PBEsol predicts that the (010) surface of PdNiSi2 [Pmn21] (16.1 Å film) has a surface energy per unit area of 1.97 J m-2. MACE-MPA-0 (machine-learned potential) gives the (110) surface plane of BeCo₂Ti [Fm-3m] (7.9 Å thick) a surface energy per unit area of 2.27 J m-2. r2SCAN predicts that the (010) surface plane of Mo₃W₂Nb [Cmm2] (9.0 Å thick) (remark: doubtful: it includes the strain energy of another functional's geometry) has a surface energy per unit area of 3.09 J m-2. PBE predicts that the (010) surface plane of VBiN₂F₂ [Cmmm] (7.5 Å thick) has a surface energy per unit area of 0.10 J m-2.